First-principles data

HSE06 predicts that a regular Si-O bond near the interface of SiO2 on Si(001) (0.7 Å into the amorphous SiO2 from interface 1, total charge 0, reaction: among the atoms of Si-O + H2, a step that breaks H-H and forms Si-H and O-H) (remark: one path at one site in one model; a more direct path may be much lower; not checked against measurements) has an E$_{TS}$ − E$_{IS}$ of 2.21 eV and an E$_{TS}$ − E$_{FS}$ of 0.63 eV.

r2SCAN gives Si dangling bond back-bonded to two N and one O near the Si$_{4}$O$_{5}$N$_{2}$/Si(001) interface (4.1 Å into the amorphous Si4O5N2 from interface 1, total charge 0, reaction: Si-H → bare Si + H on a nearby anion) (remark: one path at one site in one model; an end point may not be fully relaxed; more than one step, with one saddle converged; the path dips below its start; not checked against measurements) an E$_{TS}$ − E$_{IS}$ of 1.70 eV.